[r²SCAN] Pb₂ZrTiO₆(110) in P4mm, #99: semi-local DFT electron affinity (EA) = 2.97 eV, ionisation potential from a semi-local functional = 5.78 eV
[r²SCAN] PdRuSbTe₃ in Pm, #6: DFT-r2SCAN OH adsorption energy = 0.30 eV, DFT-r2SCAN OOH adsorption energy = 3.71 eV
[GGA-PBEsol] Hf₃NbN₄ in I4/mmm, #139, neutral nitrogen-site vacancy (VN): M_tot(with vacancy) − M_tot(pristine) = 0.00 Bohr magnetons
[r²SCAN+U] GdCu31O48 in R3: bulk modulus K = 194 GPa
[r²SCAN+rVV10] RhZnSb in Fm-3m: theoretical electronic band gap = 0.00 eV
[r²SCAN+rVV10] Zr₂TeI₂(100) in Cm, #8: vacuum work function = 3.87 eV
[a fit to the RPA's screening (on r²SCAN's bands)] MgCdHfS₄ in Imma, #74: range-separation parameter μ = 1.26 Å⁻¹
[r²SCAN+U, at the ground state's structure] Li₈Sr₃Ca₃CuP₃N₁₂ in P2₁, #4: estimated depth of the Ce³⁺ 5d level below the conduction band edge = 0.73 eV
[r²SCAN] LiBC(0001) in P6̄m2, #187: vacuum work function = 1.86 eV
[HSE] MgZnSiO₄ in P4₁22, #91: E_f = -2.49 eV/atom
[HSE] Cs₅AgP₂ in P6₃/mmc, #194: theoretical minimum direct energy gap = 1.30 eV, theoretical band gap with SOC = 0.88 eV
[r²SCAN] CrV₃O₉ in C2/c, #15: largest site-resolved magnetic moment = 2.29 Bohr magnetons, saturation magnetic polarisation Js = 0.00 T, FM stabilisation energy against the most favourable competing order = -5 meV per magnetic atom